Calculated properties

Crystal & Symmetry & Case & Functional & Remark & Result \\
\hline
TaNi6Zn & P4/mmm & W substitutional on Ta (WTa), 1 out of 4 & r2SCAN+rVV10 & doubtful: it includes the strain energy of another functional's geometry & substitution energy 1.04 eV \\
YAgS2(100) surface & P2/m & 13.0 Å thin film & PBEsol & - & theoretical lowest direct band-gap energy E_dir 1.939 eV \\
TlCrO2Cl2 & Pmm2 & - & r2SCAN+rVV10 & - & a 3.392 Å; b-axis lattice constant 3.951 Å; unit-cell parameter c 8.124 Å; calculated density 5.479 g/cm^3; mean nearest-neighbour (NN) spacing 2.197 Å; mean spacing of neighbouring layers 8.124 Å \\
ordered Cd0.25Hg0.25Zn0.5Te & Cm & - & HSE06 & - & theoretical bandgap 1.23 eV \\
NiFe(100) surface & P4/nmm & 7.3 Å thin film & r2SCAN & doubtful: it includes the strain energy of another functional's geometry & surface energy 2.53 J/m2 \\
NP-LaPdSn & - & - & r2SCAN & - & density of states N(E) averaged over approximately E_F ± 0.4 eV 0.660 states/eV per atom \\
Ti2TaRuAl4 & Pmm2 & - & TASK & - & density of states N(E) averaged over approximately E_F ± 0.4 eV 0.567 states/eV per atom \\
Ba6PdAu2Ag & R3 & neutral Au vacancy (VAu) (next to 6 Ba and 1 Pd), vs. pure elements, 30 atoms/cell & r2SCAN & doubtful: it includes the strain energy of another functional's geometry & ΔE_f 1.52 eV \\
MnSbSe2Br(001) surface & Pnma & 12.7 Å thin film & r2SCAN+rVV10 & not the ground state & E_vac − E_CBM 4.34 eV \\
MnTi3C2As2 & P3m1 & neutral As self-interstitial (As_i), vs. pure elements, 32 atoms/cell & OFR2 & doubtful: it includes the strain energy of another functional's geometry & ΔE_f 5.97 eV \\
ordered MgSe0.5Te0.5 & I-42d & - & LDA & - & V/N 28.5 Å^3/atom \\
Ti2HgBr4(010) surface & C2/m & 5.2 Å thin film & PBEsol & - & surface energy 0.30 J/m2 \\
ordered GaTe0.625Se0.375 & Pm & - & PET-OMAD-S+D3(BJ) (machine-learned potential) & - & formation enthalpy -0.34 eV per atom \\
Cs2Zn2STe2(010) surface & C2/m & 11.0 Å thin film & OFR2 & - & theoretical lowest direct band-gap energy E_dir 2.125 eV \\
Sc2As & P4/nmm & (101) surface, 13.9 Å film & OFR2 & doubtful: it includes the strain energy of another functional's geometry & surface energy 1.66 J/m2 \\
KMnF3 & Pnma & O substituting for F (3-fold site), 4.17% O & PBEsol & not the ground state & cell spin magnetic moment 39 Bohr magnetons; largest atomic spin magnetic moment 4.298 Bohr magnetons \\
Ca4ZnAl(110) surface & P4/mmm & 13.0 Å thin film & HSE06 & - & theoretical bandgap 0.00 eV \\
CuSiO3 & Pmma & Al substitutional on Si (AlSi), with 25% aluminum & HSE06 & not the ground state & theoretical HOMO-LUMO gap 0.000 eV; cell spin magnetic moment 3 Bohr magnetons; largest atomic spin magnetic moment 0.668 Bohr magnetons \\
Ti3Rh & Cmcm & - & PBEsol & - & V/N 15.2 Å^3/atom \\
ScGaAlN3 & Cmc21 & neutral Sc interstitial, 24-atom cell & PBEsol & - & cell spin magnetic moment 0.950 Bohr magnetons; largest atomic spin magnetic moment 0.067 Bohr magnetons \\
Cr2Si2O7 & C2/m & Sn substitutional on Cr (SnCr), 1 out of 6 & PBEsol & not the ground state & cell spin magnetic moment 14 Bohr magnetons; largest atomic spin magnetic moment 2.517 Bohr magnetons \\
demicheleite-(Cl) (BiSCl) & - & Ge substitutional on Bi (GeBi), 1 out of 8 & r2SCAN & - & cell spin magnetic moment 1 Bohr magnetons; largest atomic spin magnetic moment 0.282 Bohr magnetons \\
ordered NbWS2.5Se1.5 & Pm & - & rev-vdW-DF2 & - & density of states N(E) averaged over approximately E_F ± 0.4 eV 0.523 states/eV per atom \\
MgZrRhCu & F-43m & neutral antisite Cu on the Mg sublattice (CuMg), vs. pure elements, 32 atoms/cell & r2SCAN & - & ΔE_f 0.89 eV \\